r2SCAN shifted to the HSE06 gap run on Cs2TlGaF6 in Fm-3m finished: direct absorption onset at α = 10 μm⁻¹ = 6.63 eV, direct optical absorption coefficient α at λ = 589 nm = 0.00 per μm, limiting efficiency of a 0.5-micrometre-thick solar cell based on the direct absorption spectrum = 0.0 %
r2SCAN+rVV10 shifted to the HSE06 gap run on cesium ytterbium chloride (CsYbCl₃) in Pm3̄m finished: direct absorption onset at α = 10 μm⁻¹ = 3.56 eV, direct optical absorption coefficient α at λ = 589 nm = 0.00 per μm, limiting efficiency of a 0.5-micrometre-thick solar cell based on the direct absorption spectrum = 2.3 %